First-principles data

Formula	Space group	Functional	Volume [Å³ per atom]
BeCd2ZnTe4	R3m	PET-OMAD-S (machine-learned potential)	29.5
CsTiO$_{6}$Cl	P312	r²SCAN+D3(BJ)	15.3
VWCuPt	Pmmm	PBEsol	13.6
La$_{2}$YFe$_{3}$Si$_{6}$	C2/m	r²SCAN	17.5